Computed values

| Compound | System | Theory | Remark | Migration barrier of the pair of substitutional S and a vacancy on Ir sites (along [-101]) [eV] | Migration barrier of the pair of substitutional S and a vacancy on Ir sites (along [1-21]) [eV] | Migration barrier of the S interstitial or interstitialcy (along [-101]) [eV] | Migration barrier of the S interstitial or interstitialcy (along [1-21]) [eV] |
|---|---|---|---|---|---|---|---|
| S diffusion along the coincidence interface of Ir(111) with Si-terminated 3C-SiC(111) | matched at 4:3 surface cells, rotated by 30°, SiC strained by 1.9% and 1.9% | RPBE | the same calculation in r2SCAN missed its lab check; an idealized interface | 1.99 | 1.99 | 1.44 | 1.44 |